amorphous In-Ga-Zn-O (In:Ga:Zn = 1:3:6), O atom (neighbours Zn at 1.90 Å (which has 3 O), Zn at 1.97 Å (4 O), Zn at 2.02 Å (4 O), Zn at 2.05 Å (4 O); 2.74 Å from the defect) at an O vacancy (charge +2; the missing O was bonded to 1 Ga and 3 Zn; nearest metals Zn at 2.3 Å, Zn at 2.5 Å, Zn at 2.6 Å, Ga at 2.8 Å and Zn at 3.2 Å), 1 eV line broadening, absolute energy scale set by the measured peak of ZnO
functional: r2SCAN with half a core hole
remark: not checked against measurements; a learned potential made the glass; includes a lasting rearrangement of the glass
σ_peak (O K-edge absorption, 1st of 2 peaks): 0.96 Mb
absolute height of the 2nd of 2 peaks in the oxygen K-edge absorption spectrum: 1.21 Mb

tungsten silicide (WSi2) (I4/mmm), rhodium hopping between interstitial positions
functional: optB86b-vdW on r2SCAN geometries
remark: not checked against measurements; may not be converged with the cell's size
formation energy of the highest transition state for Rh migration, referenced to bulk Rh: 6.97 eV

Al7BN8 (Cm), boron-site silver, atomically ordered alloy, growth limit most favourable to defect formation, silver and boron chemical potentials of 0 and -1.72 eV, respectively, measured from the elements
functional: r2SCAN with HSE06 band edges
remark: the host itself is unstable; the chemical potentials are unsure; not converged with the cell's size; not checked against measurements
formation energy in the +1 charge state with the Fermi level at the valence band maximum: 2.29 eV
formation energy in the 0 charge state with the Fermi level at the valence band maximum: 3.12 eV
formation energy in the -1 charge state with the Fermi level at the valence band maximum: 4.56 eV
formation energy in the -2 charge state with the Fermi level at the valence band maximum: 6.83 eV
formation energy in the -3 charge state with the Fermi level at the valence band maximum: 12.38 eV
defect formation energy at mid-gap: 1.74 eV

Ni monomer at an A step (square microfacet) on Re(0001)
functional: transition-state theory on r2SCAN+rVV10
remark: this method missed its lab check on barriers
per-path rate constant for adatom hopping on the terrace at 25 °C: 2.8e+06 s⁻¹
per-path rate constant for adatom hopping on the terrace at 100 °C: 4.8e+07 s⁻¹
per-path rate constant for adatom hopping on the terrace at 250 °C: 1.2e+09 s⁻¹
per-path rate constant for adatom hopping on the terrace at 400 °C: 7.5e+09 s⁻¹

interstitial H in amorphous InGaZnO4 (cooled at 270 K/ps), mean over samples, Fermi level at the conduction band minimum, against ½H2
functional: r²SCAN
remark: a learned potential made the glass; the activation energy is too high, to judge by measurements
sum of the lowest formation energy and the long-range migration barrier, charge +1: 0.04 eV

polar Pca2_1 Hf0.5Zr0.5O2(001) slab between the (110) faces of two tungsten electrodes shorted together, 8 cation planes thick, ordered alloy, bcc W strained to fit the film, abrupt single-domain model, polarization counted from cubic fluorite, with Nb in place of all the outermost cations and 1/2 O added for each outermost cation at its top interface, at the bottom electrode
functional: LDA on r2SCAN+rVV10 geometries
remark: the same calculation in r2SCAN+rVV10 missed its lab check; includes any change in the interface's bonding
ferroelectric modulation of the electron barrier height (polarisation away from minus towards the electrode): -0.45 eV

amorphous indium-gallium oxide (1:5 In:Ga), O atom (bonded to 3 Ga; 2.65 Å from the defect) at an O vacancy (charge 0; the missing O was bonded to 1 In and 2 Ga; nearest metals Ga at 1.6 Å, Ga at 2.1 Å, In at 2.2 Å, Ga at 3.0 Å and Ga at 3.3 Å)
functional: r²SCAN
remark: not checked against measurements; a learned potential made the glass; with the core hole its sign may differ
O 1s XPS binding energy shift (initial-state approximation) referenced to the mean of all O sites in the defect-free film: 0.42 eV
initial-state contribution to the O 1s binding energy shift, referenced to the same atom with no defect present: 0.17 eV

(Sc, Cl) co-doped rutile TiO2 with 1 Sc replacing Ti and 1 Cl replacing O in 16 formula units, minimum-energy configuration among those examined, no residual stress, sp. gr. Cm, rutile parent-cell axes (a ≤ b)
functional: PBEsol on r2SCAN+rVV10 geometries
remark: not checked against measurements; the rutile cell can't hold a distortion that may lower it
average BEC of O along a: -2.86 e
average Born effective charge of O along the b axis: -2.86 e
average Born effective charge of O along the c axis: -3.58 e
average BEC of Cl along a: -1.29 e
average Born effective charge of Cl along the b axis: -1.29 e
average Born effective charge of Cl along the c axis: -1.56 e

GaN(10-10) passivated by one NH2 on each outermost Ga and one H on each outermost N, after replacing 2.0 NH2 per nm² by F, simulation cell with a 0.99 nm² cross-section parallel to the surface
functional: r2SCAN+rVV10
valence band maximum of the slab's upper half relative to vacuum: -5.97 eV
conduction band edge of the slab's upper half on the absolute (vacuum) scale: -3.11 eV

gallium arsenide (GaAs), silicon hopping between interstitial positions, path: the lowest for long-range travel, charge 0
functional: GGA-PBEsol
remark: a rival form or path lies close; the same calculation in r2SCAN missed its lab check
lowest principal value of the elastic dipole difference, saddle point minus orientation-averaged ground state (positive = expansive): -2.9 eV
second-largest eigenvalue of the migration dipole tensor P_sad − ⟨Pgs⟩, ground state averaged over its orientations, positive sign for dilation: -1.8 eV
max. principal value of the migration dipole tensor, transition state minus orientational average of the ground state (> 0 for expansion): 2.0 eV

clean (111) surface of iridium, N atom (bonded to 2 C and Hf; one of 2 alike) of intact adsorbed Hf(NEtMe)4, coverage 0.63 × 10¹⁴ cm⁻²
functional: PBEsol ΔSCF on r2SCAN+rVV10 geometries
remark: not checked against measurements
core-level N 1s binding-energy shift (relative to N bonded to 2 C and Hf in gaseous Hf(NEtMe)4, after adding the adsorbate-free surface's work function): 0.14 eV

a 2-atom Bi cluster on bare NiAl(110), lowest form found, unreacted with the surface
functional: RPBE
remark: the same calculation in r2SCAN+rVV10 missed its lab check
energy gain per atom on clustering of isolated adatoms (positive if clustering is favourable): 0.10 eV
reaction energy for cluster(N) → cluster(N−1) + isolated adatom, all adsorbed: 0.20 eV
per-atom atomisation energy of the adsorbed cluster into gas-phase atoms, leaving the clean slab: 2.81 eV

β-Si3N4(10-10) with NH2 and NH coverages of 4.5 and 4.5 nm⁻², band of the wag of NH2 bonded to Si (mixed with the motion of the slab's own bonds; 6 modes per cell) at the reacting site before the step N-H* + HfCl4 → N-HfCl3* + HCl, cell covering 1.3 square nanometres
functional: r2SCAN+rVV10
remark: such values missed their lab check in r2SCAN+rVV10; less sure, as it couples to atoms that were held
intensity-weighted harmonic frequency ΣI_iω_i/ΣI_i: 697 1/cm

free monolayer of h-BN, recoil ejection of B from the surface, B on top of the slab, bound to the surface by 3 B-N bonds, kicked 50° off the outward normal along a random unobstructed azimuth, 4.06 nm² lateral cell, 0 K
functional: r2SCAN+rVV10 on r2SCAN geometries
remark: not checked against measurements
unrelaxed removal energy of neutral B (all atoms fixed): 16.97 eV

amorphous In-Ga-Zn-O (In:Ga:Zn = 2:1:2), In atom (bonded to 6 O at 2.07 to 2.30 Å), quenched, defect-free, sample ID 7
functional: r2SCAN with semicore states
remark: such values missed their lab check, which had only other elements; a learned potential made the glass
C_Q(¹¹⁵In): -141 MHz

tantalum nitride (Ta2N) (P-3m1), random substitution of nitrogen by fluorine, 9% of N sites, equivalent to 3.0 per 100 total lattice sites
functional: GGA-PBEsol
remark: many defects may have changed form on relaxing
electronic density of states at the Fermi energy, N(EF): 0.43 states/(eV atom)